Calculations on ordered Al0.4Ga0.6Sb0.4As0.6 [Cm, No. 8] with HSE06 (remark: doubtful: it includes the strain energy of another functional's geometry) yield a mixing energy relative to Al5Sb2As3 and Ga5Sb2As3 in the Cm structure of -5.815 meV atom⁻¹.
With BLYP, we obtain for ordered Al0.2Ga0.8Sb0.4As0.6 [Cm, No. 8] (remark: doubtful: it includes the strain energy of another functional's geometry) a mixing energy relative to Al5Sb2As3 and Ga5Sb2As3 in the Cm structure of -2.424 meV atom⁻¹.